First-principles data

At the PBEsol level, the barium palladium gold phosphide Ba2PdAuP2 (space group Amm2, No. 38) shows a density of states within about 0.4 eV of the Fermi level of 0.315 states/eV per atom and a highest zone-centre vibration of the computed cell of 304.9 cm⁻¹. At the r²SCAN level, intermetallic ScTiInAl (space group I4/mmm, No. 139) shows a density of states within about 0.2 eV of the Fermi level of 0.416 states/eV per atom, a spin polarisation near the Fermi level of 31.39 % and a largest spin moment on one atom of 1.269 μB. According to TM, the tungsten vanadium carbide WV3C4 (space group Amm2, No. 38) (remark: doubtful: the cell isn't fully relaxed) has a volume of 11.7 Å³ per atom. According to r²SCAN, AgGaPH (space group P3m1, No. 156) has a computed band gap of 0.39 eV. At the PET-OMAD-S (machine-learned potential) level, intermetallic TiAgZnGa (space group P4mm, No. 99) shows a bulk modulus of 107 GPa. At the r²SCAN level, Sn6SiC (space group P3m1, No. 156) shows a density of states within about 0.2 eV of the Fermi level of 0.237 states/eV per atom. At the r²SCAN level, Ga2NP (space group R3m, No. 160) (+3% biaxial strain in the (0001) plane) (remark: without LO-TO splitting) shows a highest zone-center phonon frequency of 635 cm⁻¹. At the r²SCAN level, HfZrCN (space group P-6m2, No. 187) shows a density of states within about 0.2 eV of the Fermi level of 0.237 states/eV per atom.